First-principles data

When Si<sub>4</sub>GeC<sub>3</sub> (P-43m) is calculated with HSE06 (remark: doubtful: it includes the strain energy of another functional's geometry), the enthalpy of mixing ΔH<sub>mix</sub> from the F-43m end members SiC and SiGe is 440.0 meV/atom.